Calculations on Au substituting for Zn (next to 2 Ga and 1 Zn) in Hf2Zn3Ga in Pmm2 (1 in 18) with r2SCAN yield a lattice constant a of 3.147 Å, a unit-cell edge length b of 4.280 Å, a lattice constant c of 7.412 Å, an avg. dopant–NN distance (3 neighbors) of 2.529 Å and a ΔV/V (per-atom volumes) of 0.658 %.
Calculations on V5Tl in Cmmm with optB88-vdW yield an average DOS within approximately ±0.4 eV of the Fermi level of 0.950 states/eV per atom.
Calculations on neutral V_Al in AlSb in #136 (32-atom cell, Al-rich) with mBEEF (remark: doubtful: it includes the strain energy of another functional's geometry) yield a defect formation energy of 3.28 eV.
Calculations on Rb_Ba in Ba3W2O9 in #167 (1 in 6) with HSE06 yield a substitutional energy of 4.79 eV.
Calculations on the (010) surface of CdSnAsSb in Cc (13.4 Å film) with r2SCAN+D3(BJ)-ATM yield a surface energy σ of 0.58 J/m2.
With HSEsol+SOC, we obtain for the (101) surface of PdTl2 in I4/mcm (8.7 Å film) an average DOS within approximately ±0.2 eV of the Fermi level of 0.439 states/eV per atom.
With r2SCAN+SOC, we obtain for Ga substituting for Zn (6-fold site) in TaZn2 in P63/mmc (4.17% Ga) (remark: doubtful: the average over energy may be far from the value at the Fermi level itself, and can even change the other way) an average DOS within approximately ±0.4 eV of the Fermi level of 0.462 states/eV per atom.
With HSE06, we obtain for Sc3Ga4Ge2 in #189 (remark: doubtful: it includes the strain energy of another functional's geometry) a formation energy per atom of -0.55 eV atom⁻¹.
Calculations on neutral B_As (site 7 of 8) in Ga6AlBAs8 in #6 (32-atom cell, from the pure elements) with MACE-MPA-0+D3(BJ) (machine-learned potential) yield a defect formation energy of 2.18 eV.
Calculations on Fe_Cr in TiCr in #194 (1 in 18) with SCAN+rVV10 (remark: doubtful: it includes the strain energy of another functional's geometry) yield a substitutional energy of -0.89 eV.
Calculations on Cu2Hg4Al2Te3Se5 in #6 with r2SCAN yield an atomic volume of 27.4 Å³/atom.
With PBEsol, we obtain for Sb substituting for P in IrPTe in P21/c (1 in 8) a substitutional energy of 1.05 eV.
With PBEsol, we obtain for a thin (010)-oriented layer of TaW3 (about 9 Å thick ({110} on the underlying cubic axes)) an average DOS within approximately ±0.2 eV of the Fermi level of 0.667 states/eV per atom.
Calculations on the (001) face of ScGe in #141 (10.0 Å film) with HSE06 yield an electron work function of 2.79 eV.
Calculations on Cl substituting for C in Ti2AlC MAX phase in P63/mmc (1 in 8) with LDA (remark: doubtful: it includes the strain energy of another functional's geometry) yield a substitutional energy of 0.89 eV.
Calculations on neutral V_Li in LiHSe in #9 (72-atom cell, from the pure elements) with MS-PBEl (remark: doubtful: it includes the strain energy of another functional's geometry) yield a defect formation energy of 3.61 eV.
Calculations on ScBiGa4Al2N8 in Pm with BEEF-vdW yield an onset energy of strong light absorption (abs. coeff. 10/μm) of 1.925 eV, a spectral reflectance at 589 nm of 24.51 %, a n at 589 nm of 2.790, an optical extinction coefficient at a wavelength of 589 nm of 0.647, a n at 193 nm of 2.067 and an optical extinction coefficient at a wavelength of 193 nm of 1.917.
Calculations on Na_K in FrKCl2 in #166 (1 in 7) with r2SCAN+rVV10 yield a substitutional energy of 0.55 eV.
Calculations on the (010) face of MgHgS2 in #26 (14.0 Å film) with PBEsol yield an electron affinity χ of 4.81 eV.
With r2SCAN, we obtain for Nb3Ni in #223 an average DOS within approximately ±0.4 eV of the Fermi level of 1.093 states/eV per atom.
Calculations on the (101) face of YNi2Zn4 in #139 (11.7 Å film) with r2SCAN+rVV10 yield an electron work function of 4.73 eV.
Calculations on Ti2CoAl2 in I4mm with WC yield an average DOS within approximately ±0.4 eV of the Fermi level of 0.826 states/eV per atom.
Calculations on Ti2HfSnS8 in #2 with r2SCAN+D3(BJ) (remark: doubtful: the gap is so narrow that the bands may be crossed or inverted) yield a theoretical bandgap energy of 0.05 eV.
Calculations on the (001) face of NiSbS in #198 (8.8 Å film) with PBEsol yield a surface energy σ of 0.62 J/m2.
With r2SCAN, we obtain for the (10-10) face of Ru3Co in #194 (9.1 Å film) an average DOS within approximately ±0.2 eV of the Fermi level of 1.010 states/eV per atom, a spin polarisation of the electronic states near the Fermi level of 14.07 % and a largest local magnetic moment (spin contribution) of 1.669 Bohr magnetons.
Calculations on Te_Se in Ti3NSe in #63 (1 in 6) with r2SCAN yield an average DOS within approximately ±0.4 eV of the Fermi level of 0.613 states/eV per atom.
Calculations on CuAsSe2 in Pna21 with r2SCAN+D3(BJ) yield a formation energy per atom of -0.07 eV atom⁻¹. When CuAsSe2 (phase not stated) is measured, the formation enthalpy is -73.8 kJ/mol (298 K, EMF).
Calculations on TmAuSn in F-43m with LDA+U yield a magnetization M of 0.53 μ_B/atom.
With PBEsol+DMFT, we obtain for Ti2Br3ClI2 in #6 a max. long-lived d moment (PM state) of 0.622 Bohr magnetons, a maximum equal-time d-shell moment of 1.488 Bohr magnetons and a quasiparticle mass enhancement of 1.700.
Calculations on Ga_Ge (site 2 of 2) in MgSnGe2O6 in #146 (1 in 8) with WC (remark: doubtful: it includes the strain energy of another functional's geometry) yield a substitutional energy of -0.73 eV.
With r2SCAN, we obtain for Te_Cu in triclinic CuWO4 in #2 (1 in 4) (remark: not the ground state) a lattice constant a of 4.798 Å, a unit-cell edge length b of 5.005 Å, a lattice constant c of 5.796 Å, an avg. dopant–NN distance (4 neighbors) of 2.046 Å and a ΔV/V (per-atom volumes) of 4.151 %.
With MS2, we obtain for a neutral P vacancy (next to 1 Al and 3 In) in In2AlP3 in C222 (24-atom cell) (remark: doubtful: the moment doesn't fit the electron count, so bands are partly filled on this k-mesh) a theoretical largest gap near EF of 0.514 eV and a theoretical HOMO-LUMO energy gap ΔEHL of 0.000 eV.